{"formula": "Tm3Pt2Ga9", "sg": "Immm", "xc": "r2SCAN", "lightness (L*)": 80, "color coordinate a*": 0.00, "colour coordinate b*": 0.00, "CIE 1976 a,b chroma": 1}